Within r2SCAN+rVV10//rev-vdW-DF2, the reaction Co(acac)3* → Co(acac)2* + acac* on Si-terminated CoSi2(111) precovered with 16.1 Si per nm² (1.49 nm² cell, acac: acetylacetonate) (remark: the same calculation in rev-vdW-DF2 missed its lab check on clean surfaces' barriers; the barrier may be far too high, as the path may not begin at the reactant's lowest pose; DFT didn't follow the whole path) is found to have an E_a from the adsorbed reactant of 2.22 eV and a transition-state level on the energy profile, with the gas-phase reactant as zero of -0.06 eV.
Within HSE06, the Zr–N complex (Zr_{Sc}–N_{O}) in cubic scandium(III) oxide (lowest-energy structure taken separately for each charge) (remark: not checked against measurements) is found to have a formation energy change ΔE_form of the defect in charge state 0 for a -1.5% hydrostatic change in cell volume of 62 meV, a formation energy change ΔE_form of the defect in charge state 0 for a +1.5% hydrostatic change in cell volume of -58 meV, a ΔE_f at -2% biaxial strain in the (001) plane, lowest-energy defect orientation, q = 0 of 85 meV, a ΔE_f at +2% biaxial strain in the (001) plane, lowest-energy defect orientation, q = 0 of -90 meV, a formation energy at -1% strain under [110] uniaxial stress relative to the unstrained crystal, charge state 0, energetically most favourable orientation of 8 meV and a formation energy at +1% strain under [110] uniaxial stress relative to the unstrained crystal, charge state 0, energetically most favourable orientation of -28 meV.
Within r2SCAN, an O vacancy with added H near the interface of HfO2 on GaN(0001) (0.8 Å into the amorphous HfO2 from interface 1, the Ga face, (0001), of GaN against HfO2) (remark: one site in one model; a metastable level in HSE06; includes a wider rearrangement of the stack; the same calculation in HSE06 missed its lab check) is found to have a defect transition level (0/-1) above E_V of GaN of 2.15 eV.
the gas-phase reaction WHBr4 + H2 → WH2Br3 + HBr was studied in PBE0-D3(BJ)//ωB97X-D3(BJ) (ωB97X-V for some structures) (remark: the same calculation in ωB97M-V missed its lab check on activation energies; strong spin-orbit coupling is left out), where its enthalpy of the doublet transition state relative to the separated reactants at 298 K equals 73.9 kJ mol⁻¹.
Within ωB97M-V with measured sublimation enthalpies and rev-vdW-DF2's formation energy of the solid, the reaction Cu(hfac)(cod)(g) + 2 Al(C2H5)3(g) → CuAl(s) + Al(C2H5)2(hfac)(g) + cod(g) + 2 C2H4(g) + 2 C2H6(g) (cod: 1,5-cyclooctadiene, hfac: hexafluoroacetylacetonate) (remark: this method missed its lab check) is found to have a ΔH(298 K) of reaction of -2.12 eV.
The etch step *Zn + *OH + HI(g) → *Zn-I + H2O(g) (HI turning OH into H2O) on hydroxylated wurtzite ZnO(0001) slab with 5.6 bridging OH per square nanometre (periodic slab with a lateral area of 1.08 nm²) was studied in HSE06-D3(BJ)//r2SCAN+rVV10 (remark: the polar slab has an unscreened field), where its computed gap between the highest occupied and lowest unoccupied levels of the thin slab before reaction, including surface states equals 2.83 eV, its vacuum-aligned HOMO level of the starting slab equals -5.01 eV, its slab conduction band minimum (CBM) including surface states, relative to vacuum, before reaction equals -2.18 eV, its computed thin-slab band gap including surface states after the reaction step and removal of any gaseous product equals 2.89 eV, its position of the slab's highest occupied electronic level after the step and loss of any gaseous product (vacuum level set to zero) equals -6.10 eV and its lowest unoccupied eigenvalue of the reacted slab, referenced to the vacuum level, with no gas-phase products present equals -3.20 eV.
an In atom dissolved interstitially in amorphous Ti38B25N37 (initially placed in the largest voids and relaxed, averaged over sites) was studied in RPBE on r2SCAN geometries (remark: the same calculation in r2SCAN missed its lab check; a learned potential made the glass; single hops understate the barrier to diffusion), where its E_m of the easiest single hop equals 1.75 eV and its solution energy at the saddle point of the lowest-barrier hop, relative to bulk In equals 4.05 eV.
a short-circuited MoN(0001)/Al0.86Sc0.14N(0001)/MoN(0001) capacitor with a wurtzite film and Mo-terminated electrodes (8 cation layers thick, ordered alloy with zigzag minority-cation chains, NiAs-type MoN strained to match the film, abrupt interfaces, single domain) was studied in TASK on r2SCAN+rVV10 geometries (remark: the same calculation in HSE06 missed its lab check), where its electron barrier Φ_e at the interface with negative bound polarization charge equals 1.83 eV, its n-type SBH (polarization into the interface) equals 2.45 eV, its Schottky barrier for holes Φ_Bp (P away from the contact) equals 2.74 eV and its Φ_p (P pointing toward the interface) equals 2.11 eV.
The vacancy–Al complex (V_{In}–Al_{Zn}) in IGZO in P2/m (cations ordered, In site, first shell of 6 O with mean distance 2.19 Å, m_tot = 1 μB at q = -1 and 0 μB at q = -2) was studied in HSE06, where its E(−/2−) - E_VBM equals 1.28 eV and its E_CBM - E(−/2−) equals 1.74 eV.
Within ωB97X-D3(BJ), the WH3Br2 + SiH4 → WH4Br + SiH3Br TS (ligand exchange, gas phase) (along the doublet reaction coordinate) is found to have a r_W–Br (breaking bond) of 2.60 Å, a Mayer bond order of the scissile tungsten–bromine bond of 0.64, a r_Si–H (breaking bond) of 2.09 Å, a Mayer bond order of the scissile silicon–hydrogen bond of 0.15, a length of the developing tungsten–hydrogen bond of 1.69 Å and a Mayer bond order of the forming W-H bond of 0.78.
A Zn atom (with a share of the trapped electrons; neighbours O at 1.96 and 2.08 Å; nearest metal Zn at 2.31 Å; 3.88 Å from the defect) at interstitial H (charge -1; as a hydroxyl; nearest metals Ga at 2.5 Å, Zn at 2.5 Å, Zn at 2.5 Å, Zn at 2.6 Å and Ga at 2.7 Å) in amorphous oxide of Ga and Zn in the atomic ratio 2:1 was studied in r2SCAN (remark: not checked against measurements; a learned potential made the glass; metals trap two of the electrons; includes a lasting rearrangement of the glass; without the cell's charged background, about 0.2 eV higher per unit of positive charge; with the core hole its sign may differ), where its initial-state zinc 1s core-electron binding energy minus its mean value in the film without defects equals 0.47 eV and its initial-state Zn 1s core-level binding energy shift relative to the same atom in the defect-free structure equals -0.09 eV.
Within harmonic transition-state theory on optB88-vdW//rev-vdW-DF2, SiCl4* dissociation into SiCl3* and Cl* on Si-terminated NbSi2(10-12) with 5.2 preadsorbed I atoms per nm² (simulation cell of 1.53 nm² in the surface plane) (remark: the same calculation in rev-vdW-DF2 missed its lab check on clean surfaces' barriers; the surface itself rearranges; may be too fast, as any rise to the separated fragments isn't counted) is found to have a log10 of the forward rate constant in s⁻¹ at 200 °C of -1.4, a log10 of the forward rate constant in s⁻¹ at 300 °C of 1.0, a log10 of the forward rate constant in s⁻¹ at 400 °C of 2.6 and a log₁₀ of the reaction probability per gas-surface collision at 300 °C, without blocking by the layer of -9.8.